DFT results

crystal  symmetry  system  functional  density of electronic states g(E) within roughly 0.2 eV on either side of the Fermi level [states/eV per atom]
AuBi2Te  R-3m  (11-20) face, 4.2 Å thick film  PBEsol  0.369
CaScB4  P6/mmm  (11-20) face, 9.5 Å thick film  PBEsol  0.246